Computed values

Ga2AlP2Sb in I-4m2, no. 119 (at 3 GPa) was studied in PBEsol+D3(BJ), where its volume equals 22 Å³ per atom.
Within DFT (PBEsol), PrAlSe2 (praseodymium aluminum selenide) in Pm, no. 6 (on the lattice of PrGaSe2) is found to have a calculated band gap of 0.0 eV.
SnSi4Ge5 in R3m, no. 160 was studied in DFT (LDA), where its calculated band gap equals 0.0 eV.
Within MS-B86bl, NiAg7 intermetallic in Fm-3m, no. 225 is found to have a formation energy of 0.1 eV per atom.
V3Co4Zn in R-3m was studied in DFT (PBEsol), where its bulk modulus equals 222 GPa.
Within DFT (PBEsol), Ca4PBiCl2 in P2/m is found to have a volume of 27 Å³ per atom.
Within rev-vdW-DF2, Ba4BiAsO8 in Cmmm, no. 65 (remark: doubtful: it includes the strain energy of another functional's geometry) is found to have a formation energy of -2.4 eV per atom.
Na2Ga2O2SSe in Pm, no. 6 (+2% biaxial strain in the (001) plane) was studied in DFT (r2SCAN), where its energy relative to the unstrained cell equals 4.516 meV/atom and its mean in-plane stress, positive in tension equals 1.857 GPa.
BeZnTe2 (beryllium zinc telluride) in P-4m2, no. 115 (-0.75% uniaxial strain along [001]) was studied in DFT (r2SCAN), where its volume equals 25 Å³ per atom.
Mg7Se2Te5 in R3m, no. 160 (+5.4% shear strain between [11-20] and [0001]) was studied in DFT (LDA), where its calculated smallest direct gap equals 1.630 eV.
Sr2AgAuPd2Si4 in C222 was studied in HSEsol, where its volume equals 19 Å³ per atom.
Within LAK, Ba2BiSbO6 in R-3 is found to have a calculated band gap of 2.7 eV.